First-principles data

| Compound | Space group | Case | Method | Remark | Result |
|---|---|---|---|---|---|
| Zn5S3SeTe | Imm2 | -0.5% biaxial strain in the (001) plane | HSE06 | - | calculated bandgap energy 2.08 eV |
| ordered CdS₀.₆Se₀.₄ | R3m | -0.5% (112̄0) biaxial strain | Stillinger-Weber (force field) | - | energy relative to the unstrained structure 0.500 meV/atom; mean in-plane stress (negative in compression) -0.624 GPa |
| Si₂CGe | Pmm2 | - | rev-vdW-DF2 | - | density of states within about 0.2 eV of the Fermi energy 0.146 states/eV per atom |
| HgP₄ (mercury phosphide) | P4₁2₁2 | at the lattice parameters of ZnP₄ | r²SCAN | - | average nearest-neighbor distance 2.206 Å; average Hg-site bond length (6 nearest neighbors) 2.648 Å |
| ScAlP₂ (scandium aluminum phosphide) | P3m1 | - | HSE06 | - | calculated bandgap energy 2.51 eV |
| SnBrI | - | ultrathin sheet | PBEsol | without LO-TO splitting | highest optical phonon frequency at Γ 158 cm^-1 |
| wurtzite AlN | P63mc | +1% uniaxial strain along [11-20] | LDA | - | wavenumber of the lowest-lying optical phonon at the Brillouin zone centre (negative if imaginary) 238.7 cm^-1 |
| NbMoO5 | Amm2 | -1.5% uniaxial strain along [001] | PBEsol | - | net magnetization 0.08 Bohr magnetons per atom |